Computed values

ωB97M-V//ωB97X-D3(BJ) run on loss of one B atom from B(NH₂) to give NH₂ in the gas phase (remark: not checked against measurements) finished: 0 K bond dissociation energy = 5.70 eV
r²SCAN-D4//ωB97X-D3(BJ) run on IrCl₂Br → IrClBr + Cl (gas phase) (remark: not checked against measurements) finished: 0 K bond dissociation energy = 2.78 eV
ωB97M-V//ωB97X-D3(BJ) run on gas-phase dissociation P(OEt)2 → P(OEt) + OEt (remark: not checked against measurements; a structure keeps a stray imaginary mode) finished: 0 K bond dissociation energy = 3.59 eV
PBE0-D3(BJ)//ωB97X-D3(BJ) run on gas-phase dissociation GeCl3(OSiMe3) → GeCl2(OSiMe3) + Cl (remark: not checked against measurements) finished: 0 K bond dissociation energy = 3.84 eV
B2GP-PLYP-D3(BJ)//ωB97X-D3(BJ) run on gas-phase dissociation GeMe2(OMe)2 → GeMe2(OMe) + OCH3 (remark: not checked against measurements) finished: 0 K bond dissociation energy = 4.09 eV
ωB97M-V//ωB97X-D3(BJ) run on WOCl₄ → WCl₄ + O (gas phase) (remark: not checked against measurements; unsure, as CCSD(T) disagrees) finished: 0 K bond dissociation energy = 5.82 eV
PBE0-D3(BJ)//ωB97X-D3(BJ) run on the gas-phase dissociation AlH2(NEt2) → AlH(NEt2) + H (remark: not checked against measurements) finished: 0 K bond dissociation energy = 3.41 eV
ωB97M-V//ωB97X-D3(BJ) run on gas-phase dissociation AlCl(NEt2) → AlCl + NEt2 (remark: not checked against measurements) finished: 0 K bond dissociation energy = 1.64 eV